S$_4$Se$_3$TeW$_4$ (space group #8) was studied in rev-vdW-DF2, where its CBM effective mass equals 0.43 mₑ.